{"formula": "NpRh₂K₂S₆", "sg": "C2/m, No. 12", "xc": "hybrid DFT (HSE06)", "calculated least direct gap [eV]": 2.25}
{"formula": "Cu₆BaTe₆S", "sg": "P2, No. 3", "xc": "DFT (r2SCAN)", "quadrupole coupling size (S) [MHz]": 7.02, "highest NQR line (S) [MHz]": 4.02}
{"formula": "Re₂Y₅O₁₂", "sg": "C2/m, No. 12", "xc": "DFT (r2SCAN)", "mean Bader charge (Y) [e]": 2.25, "mean Bader charge (Re) [e]": 2.29, "mean Bader charge (O) [e]": -1.32}
{"formula": "Ir₅La", "sg": "P6/mmm, No. 191", "xc": "DFT (r2SCAN)", "calculated band gap with spin-orbit coupling [eV]": 0.00, "experimental value": "band gap = 0 eV (D2d, a metal, no gap)"}
{"formula": "Sr2EuTaO6", "sg": "R-3", "xc": "r²SCAN shifted to the HSE06 gap", "onset of direct absorption at 1 per μm [eV]": 3.85, "calculated onset above band gap [eV]": 0.00, "onset of direct absorption at 10 per μm [eV]": 3.86, "direct absorption at 589 nm [per μm]": 0.00, "efficiency of an ideal solar cell 0.5 μm thick by direct absorption [%]": 0.2}
{"formula": "Sc2Pt9Ag", "sg": "P4/mmm", "xc": "DFT (r2SCAN)", "mean Bader charge (Sc) [e]": 1.72, "mean Bader charge (Pt) [e]": -0.42, "mean Bader charge (Ag) [e]": 0.31}
{"formula": "Ga₂Ni₅Sb", "sg": "I4/mmm, No. 139", "xc": "DFT (r2SCAN)", "plasma frequency [eV]": 3.93, "rms Fermi velocity [×10⁵ m/s]": 4.00, "resistivity times mean free path [×10⁻¹⁶ Ω m²]": 13.8, "lowest plasma frequency [eV]": 3.32, "highest plasma frequency [eV]": 4.20, "resistivity times mean free path along best axis [×10⁻¹⁶ Ω m²]": 12.1}
{"formula": "AlRhHf", "sg": "Pnma, No. 62", "xc": "DFT (r2SCAN)", "electrons per atom (filled shells, Hf 5d)": 2.9, "band centre from the Fermi level (filled shells, Hf 5d) [eV]": -2.80, "electrons per atom (filled shells, Rh 4d)": 8.4, "band centre from the Fermi level (filled shells, Rh 4d) [eV]": -3.35, "electrons per atom (filled shells, Al 3p)": 2.3, "band centre from the Fermi level (filled shells, Al 3p) [eV]": -3.42}
{"formula": "C₃H₄N₉O₃Rb", "sg": "P1̄, No. 2", "xc": "r²SCAN+rVV10", "nearest neighbours (Rb–O) [Å]": 2.88}
{"formula": "AuPtTi", "sg": "P4/nmm, No. 129", "xc": "DFT (r2SCAN)", "volume [Å³/atom]": 16.2}
{"formula": "UAsP", "sg": "P4/nmm", "xc": "DFT (r2SCAN)", "bulk modulus [GPa]": 89}
{"formula": "CuLa₃O", "sg": "Pnma, No. 62", "xc": "DFT (r2SCAN)", "elastic constant (C44) [GPa]": 20.9, "elastic constant (C55) [GPa]": 25.1, "elastic constant (C66) [GPa]": 32.3}